Simulation summary

Task: estimate the HISS result for Co at a substitutional site in Si (net magnetization 2 μB (q = -1), 3 μB (q = -2)).
Answer: ΔQ (-1/-2) 1.21 amu^½ Å and largest atomic displacement between the -1 and -2 charge states 0.06 Å

Task: estimate the HSE06 hybrid DFT result for N on O's site next to a vacancy of O in monoclinic ZrO2 (P21/c) (in its lowest form at each charge) (remark: the supercell may bias an open shell's anisotropy; not checked against measurements).
Answer: formation energy sensitivity to equibiaxial tensile strain in the (001) plane for the defect with charge 0, ∂E_form/∂ε -1 meV/% and slope of defect formation energy vs. axial tensile strain, uniaxial stress in the [100] direction, q = 0 -8 meV/%

Q: What does r2SCAN + Boltzmann transport with a constant mean free path give for KCu4Se3 (P4/mmm, no. 123) (crystal structure from r2SCAN) (remark: not checked against measurements)?
A: The transverse ordinary magnetoresistance Δρ/ρ_0 (three-axis mean, B × mean free path = 100 T·nm) is 0.97 %, the transverse ordinary magnetoresistance Δρ/ρ_0 (three-axis mean, B × mean free path = 1000 T·nm) is 42 %, the longitudinal orbital magnetoresistance Δρ/ρ at Bℓ = 100 T nm, averaged over three axes is 0.33 % and the longitudinal orbital magnetoresistance Δρ/ρ at Bℓ = 1000 T nm, averaged over three axes is 5.1 %.

Task: estimate the LAK on r2SCAN geometries result for an O atom (bonded to 3 Ga at 1.84 to 1.91 Å) in amorphous Ga2O3 (defect-free quenched configuration #3) (remark: such values missed their lab check; a learned potential made the glass).
Answer: NQCC C_Q for ¹⁷O 6.24 MHz

Task: estimate the r2SCAN+rVV10 with PBEsol's Born charges and ε∞ result for a rutile cell of 8 TiO2 formula units in which tin replaces 1 of the titanium atoms (stress-free, space group C2/m, the ideal rutile cell's axes a ≤ b, single domain at 0 K and fixed strain) (remark: this method missed its lab check; undoped rutile TiO2 comes out much too soft).
Answer: orientationally averaged static dielectric constant 258, static dielectric constant ε_0 in the a direction 280, static ε_r along b 280 and static ε_r along c 214

Task: estimate the DFT (PBEsol) result for F at the coincidence interface of Cu(111) with N-terminated TiN(111) (one solute atom per 0.66 nm², matched at 4:3 surface cells, rotated by 30°, TiN strained by -2.4% and -2.4%) (remark: not checked against measurements; an idealized interface, with no sites tried inside the TiN).
Answer: lowest segregation energy, referenced to a substitutional site in bulk Cu (negative values favour segregation) -0.73 eV

Q: What does HSE06 hybrid DFT give for the complex formed by Si-site Ge and F at an interstitial site in α-quartz SiO2 (charge 0, spin 1/2, about C1 symmetry, nucleus: O with 1 Si at 1.67 Å and 1 Ge at 1.97 Å, with the most spin) (remark: HSE06, which gave the structure, may spread the hole too far)?
A: The ¹⁷O principal hyperfine coupling constant (smallest in magnitude) is 68.2 MHz, the intermediate-magnitude principal value of the ¹⁷O hyperfine tensor is 69.2 MHz, the principal component of A(¹⁷O) with the largest absolute value is -283 MHz and the core-polarization contribution to the ¹⁷O isotropic hyperfine coupling constant is 99.2 MHz.

Q: What does ωB97X-D3(BJ) give for the ligand redistribution AlH(CH3)2(g) + AlI3(g) → AlH(CH3)I(g) + Al(CH3)I2(g)?
A: The reacting Al-C bond length in reactant 1 is 1.95 Å, the Al–C Mayer bond order in the first reactant (reacting bond) is 1.06, the q_Hirshfeld(Al) in the first reactant is 0.55 e, the internuclear distance of the reacting Al–I bond in the second reactant is 2.43 Å, the Al-I Mayer BO (reacting bond, reactant 2) is 1.29 and the charge on the aluminum centre in the second reactant by Hirshfeld partitioning is 0.35 e.

Task: estimate the DFT-LDA result for lanthanum- and yttrium-doped Pca2_1 ZrO2 with the two dopants on 3.12% and 3.12% of the cation sites respectively and 1.56% of the O sites vacant for charge compensation (mechanically free, single SQS configuration Zr30LaYO63, uniform polarization flip, spacer layers turn polar and polar layers turn into spacers) (remark: the same calculation in r2SCAN+rVV10 missed its lab check; real films switch at far lower fields).
Answer: ideal coercive field from the steepest point of the switching energy profile, forward 8.2 MV/cm and intrinsic coercive field for backward switching, from the steepest slope of the energy path 5.8 MV/cm

Q: What does transition-state theory on r2SCAN+rVV10 give for the reaction O-H* + AlMe2(OiPr) → O-AlMe2* + iPrOH (AlMe2(OiPr) = isopropoxodimethylaluminium) at a full inhibitor layer of (dimethylamino)trimethylsilane (bound by SiMe3(NMe2) + H* → SiC3H9* + C2H7N; 2.7 per nm²) on amorphous Al2O3 with 7.2 OH per nm² (1.11 nm² cell, gas at 10 Pa) (remark: not checked against measurements; from a constrained structure, not a true saddle; one patch of a glass that a learned potential made; the slab has a lower form; the top may be a constrained point on the way into the layer; with estimated vibrations)?
A: The log10 of the site-normalised net rate (s⁻¹) at 150 °C, parallel reactions not considered is -2.7, the log10 of the site-normalised net rate (s⁻¹) at 250 °C, parallel reactions not considered is -3.4 and the log10 of the site-normalised net rate (s⁻¹) at 350 °C, parallel reactions not considered is -3.8.

Task: estimate the binary-encounter-Bethe (BEB) theory on Hartree-Fock orbitals with an ωB97M-V threshold result for gaseous TaCl5(NHMe2) (name: pentachloro(dimethylamine)tantalum) (remark: not checked against measurements; its ionization threshold is unsure; Hartree-Fock's electronic state may differ from DFT's).
Answer: Maxwell-averaged electron ionisation rate coefficient ⟨σv⟩ at T_e = 2 eV 3.3e-16 m³/s, Maxwell-averaged electron ionisation rate coefficient ⟨σv⟩ at T_e = 3 eV 3.6e-15 m³/s, Maxwell-averaged electron ionisation rate coefficient ⟨σv⟩ at T_e = 5 eV 2.8e-14 m³/s and Maxwell-averaged electron ionisation rate coefficient ⟨σv⟩ at T_e = 10 eV 1.7e-13 m³/s

Task: estimate the r2SCAN meta-GGA result for C-site In in 4H-SiC (P6_3mc, no. 186) (polytype 4H, h site of the C sublattice, defect charge -1).
Answer: smallest eigenvalue of the on-site force-constant matrix of In 24.3 eV/Å², on-site IFC of In (intermediate axis) 26.1 eV/Å² and largest eigenvalue of the on-site force-constant matrix of In 26.1 eV/Å²

Q: What does r2SCAN+rVV10 give for the polar Pca2₁ phase of Hf0.5Zr0.5O2 with 6.25 cat.% Ce (single-domain (001) epitaxial film at 0% in-plane biaxial strain, single Hf15Zr15Ce2O64 SQS, 1 ∥ long axis, 3 ∥ polarization defined relative to the fluorite phase)?
A: The clamped-ion piezoelectric constant e33 is 0.64 C/m2, the e33 (internal-strain contribution) is -2.24 C/m2 and the elastic constant C33 without internal-strain relaxation is 430 GPa.

Task: estimate the rev-vdW-DF2 result for substitutional defect Ga_Te in an unsupported GaTe sheet one monolayer thick (remark: such values missed their lab check).
Answer: charge-state transition level (2+/1+) referenced to the VBM -0.64 eV, charge-state transition level (2+/1+) under the CBM 2.10 eV, defect level ε(+2/+1) with respect to the vacuum level -6.14 eV, charge-state transition level (1+/0) referenced to the VBM 0.05 eV, donor ionization energy (1+/0) 1.40 eV and defect level ε(+1/0) with respect to the vacuum level -5.45 eV

Q: What does r2SCAN-D4//ωB97X-D3(BJ) give for the gas-phase dissociative electron attachment e⁻ + Zn(NEt2) → Zn + NEt2⁻ (remark: not checked against measurements)?
A: The 0 K thermochemical limit for the reaction is -0.09 eV.

Task: estimate the transition-state theory on r2SCAN+rVV10 result for the reaction HfCp(NMe2)3 → Hf(NMe2)3* + C5H5* (HfCp(NMe2)3 = (cyclopentadienyl)tris(dimethylamido)hafnium) on H-terminated Ru(0001) with one H atom in every fcc hollow (1.01 nm² surface unit cell, gas-phase pressure of 10 Pa) (remark: this method missed its lab check on sticking probabilities; a lower, reacted state exists; another reaction may be faster; crowded by its periodic images; the product can fall back, so it assumes a further step that takes 1 s; with estimated vibrations).
Answer: log10 of the site-normalised net rate (s⁻¹) at 150 °C, parallel reactions not considered -14.8, log10 of the site-normalised net rate (s⁻¹) at 250 °C, parallel reactions not considered -15.0, log10 of the site-normalised net rate (s⁻¹) at 350 °C, parallel reactions not considered -15.0 and log10 of the site-normalised net rate (s⁻¹) at 450 °C, parallel reactions not considered -15.1